According to r2SCAN+rVV10, AgCu2SbTe4 (space group I-42m) has a number of 4d electrons per silver atom in filled states of 9.9, a silver 4d band centre (filled states only, Fermi level at zero) of -4.37 eV, a number of 3d electrons per copper atom in filled states of 9.8, a copper 3d band centre (filled states only, Fermi level at zero) of -2.65 eV, a number of 5s electrons per antimony atom in filled states of 1.7 and an antimony 5s band centre (filled states only, Fermi level at zero) of -10.48 eV.
According to r2SCAN meta-GGA, Y2Fe3Ir (space group P6_3/mmc) has an interband imaginary permittivity ε″ at 3 eV of 15 and an interband imaginary permittivity ε″ at 5 eV of 6.4.
According to r2SCAN+U, monoclinic FeAsO4 (space group P2_1/c) has a K/μ of 2.02, a speed of longitudinal sound waves of 5.63 km/s, a transverse sound velocity of 3.07 km/s, a mean acoustic wave velocity of 3.43 km/s, a θ_Debye of 439 K and a κ_ph,min of 1.2 W/(m·K).
According to r2SCAN+rVV10, TlHg2InCl4 (space group P1) has an average volume per atom of 29.3 A^3/atom.
According to r2SCAN meta-GGA, BZT (Ba3ZnTa2O9) has a Bader partial charge averaged over Ba sites of 1.59 e, a Bader partial charge averaged over Zn sites of 1.40 e, a Bader partial charge averaged over Ta sites of 2.95 e and a Bader partial charge averaged over O sites of -1.34 e.
According to r2SCAN+rVV10, Rb5O2Br (space group Cmcm) has an electron effective mass along b of 0.35 m_e, an electron effective mass along c of 0.46 m_e and an electron effective mass along [100] of 0.47 m_e.
At the r2SCAN meta-GGA level, Sr2CoPdN (space group P4/mmm) shows a stiffness matrix element C11 of 122 GPa, a stiffness matrix element C12 of 34.3 GPa, a stiffness matrix element C13 of 28.5 GPa, a stiffness matrix element C33 of 231 GPa, a stiffness matrix element C44 of 21.8 GPa and a stiffness matrix element C66 of 33.5 GPa.
At the r2SCAN+U level, CsFeF4 (space group P4/nmm) shows a principal EFG component V_zz at the Fe site of -8.12 ×10²¹ V/m² and a η_Q(Fe) of 0.00.
At the r2SCAN+U level, Cr(OH)3 (space group R-3) shows an electron eff. mass (ab plane) of 2.1 m_e and an electron effective mass along c of 2.0 m_e.
According to r2SCAN meta-GGA, Li4Pr3Ge4 (space group Immm) has a color coordinate L* of 72, an a* of 2, a CIELAB b* of -1 and a C*_ab of 2.
According to r2SCAN meta-GGA, CoNiCuGe2 (space group Pmma) has a stiffness matrix element C44 of 79.8 GPa, a stiffness matrix element C55 of 57.0 GPa and a stiffness matrix element C66 of 91.3 GPa.
At the r2SCAN meta-GGA level, HfIrAl2 (space group Cmcm) shows a Bader partial charge averaged over Hf sites of 1.62 e, a Bader partial charge averaged over Ir sites of -4.29 e and a Bader partial charge averaged over Al sites of 1.33 e.
According to r2SCAN meta-GGA, Hf2N (space group P-3m1) has a principal EFG component V_zz at the Hf site of -2.86 ×10²¹ V/m², a η_Q(Hf) of 0.00, a magnitude of the Hf quadrupole coupling constant of 233 MHz, a Hf NQR frequency ν_NQR (highest line) of 50.0 MHz, a principal EFG component V_zz at the N site of -0.37 ×10²¹ V/m² and a η_Q(N) of 0.00.
According to r2SCAN meta-GGA, NbPS (space group Immm) has a principal EFG component V_zz at the S site of -4.68 ×10²¹ V/m², a η_Q(S) of 0.33, a magnitude of the S quadrupole coupling constant of 7.85 MHz and a S NQR frequency ν_NQR (highest line) of 3.99 MHz.
According to r2SCAN+U+rVV10, MnV5I12 (space group C2/m) has an enthalpy of formation of -0.79 eV atom⁻¹.
According to r2SCAN meta-GGA, La2NiPdC (space group P4/mmm) has a bulk modulus of 98 GPa.
According to r2SCAN meta-GGA, HfTiRh2 (space group P4/mmm) has a R(450 nm) of 45 %, a R(550 nm) of 53 %, a R(633 nm) of 54 % and a R(650 nm) of 54 %.
According to r2SCAN+U, MnV3O8 (space group C2) has a m_e* at 10° from c of 9.6 m_e, an electron effective mass along a direction 10° from [100] of 22 m_e and an electron effective mass along b of 32 m_e.
At the r2SCAN meta-GGA level, Pr3UO6Cl3 (space group P6_3/m) shows a mean Pr Bader volume of 17.1 Å^3, a mean U Bader volume of 14.0 Å^3, a mean O Bader volume of 12.4 Å^3 and a mean Cl Bader volume of 25.9 Å^3.
According to HSE06 hybrid DFT, C16H18ClN3O2 (space group P-1) has a theoretical smallest direct gap of 2.94 eV and a theoretical E_g^SOC of 2.93 eV.
At the r2SCAN meta-GGA level, TiVInC (space group P-6m2) shows a λ at the reflectance dip of 620 nm and a reflectance R(λ_dip) of 48 %.
At the r2SCAN meta-GGA level, CaNi4Ge2 (space group P4_2/mnm) shows a number of 3d electrons per nickel atom in filled states of 8.9, a nickel 3d band centre (filled states only, Fermi level at zero) of -2.01 eV, a number of 4s electrons per germanium atom in filled states of 1.5, a germanium 4s band centre (filled states only, Fermi level at zero) of -9.46 eV, a number of 4p electrons per germanium atom in filled states of 3.3 and a germanium 4p band centre (filled states only, Fermi level at zero) of -3.73 eV.
At the r2SCAN meta-GGA level, TaMn3Rh4 (space group P4/mmm) shows a ħω_p (intraband, unscreened) of 2.84 eV, a minimum Drude plasma frequency over polarization directions of 2.13 eV, a lowest bulk plasmon energy of 21.64 eV, a solar-weighted absorptance of an optically thick sample of 43 %, a luminous transmittance of a 10 nm thick film of 20 % and an energy width ΔE of the hyperbolic window of 0.00 eV.
According to r2SCAN+rVV10, C14H15BrO4S (space group P-1) has a distance to the convex hull of 223 meV/atom, a crystal binding energy relative to isolated atoms of 4.77 eV atom⁻¹ and a calculated density of 1.73 g/cc.